DFT results

[r²SCAN+rVV10//rev-vdW-DF2] reaction Co(CH3CH(CH2)CH3)Cl* → Co(CH3C(CH2)CH3)Cl* + H* on Al/Co-terminated CoAl(110) (remark: the same calculation in rev-vdW-DF2 missed its lab check; the energy of spin polarization is rev-vdW-DF2's; the program warned about an electronic state; the barrier may be too low, as DFT didn't follow the whole path; the saddle is mainly another motion than the bond's breaking; the slab's lower magnetic state isn't used): forward activation barrier from the adsorbed reactant = 0.26 eV